LuNiIn4 (Cmcm) by r²SCAN → ρ 8.99 g/cc, energy relative to the most stable decomposition products 44 meV atom⁻¹, energy of cohesion 3.42 eV per atom, N(EF) 0.25 per eV per atom
Na2WS4 (I-42m) by r²SCAN → ρ 3.14 g/cc, energy relative to the most stable decomposition products 25 meV atom⁻¹, energy of cohesion 4.10 eV per atom
CaMg3B4 (P-6m2) by PBEsol → ρ 2.40 g/cc, N(EF) 0.32 per eV per atom
CaLuAgS3 (C2/m) by PBEsol → ρ 5.62 g/cc
Cd3(SeO3)2(SeO4) (P21) by r²SCAN → ρ 5.30 g/cc, energy relative to the most stable decomposition products -3 meV atom⁻¹, energy of cohesion 3.53 eV per atom
CaCdSn2 (P4/mmm) by PBEsol → ρ 6.56 g/cc, N(EF) 0.42 per eV per atom
ScGa3Al2 (P-3m1) by r²SCAN → ρ 5.08 g/cc, energy relative to the most stable decomposition products 34 meV atom⁻¹, energy of cohesion 3.60 eV per atom, N(EF) 0.31 per eV per atom
RbBr3 (Cmc2_1) by r2SCAN+rVV10 → ρ 3.76 g/cc, energy relative to the most stable decomposition products 26 meV atom⁻¹, energy of cohesion 2.36 eV per atom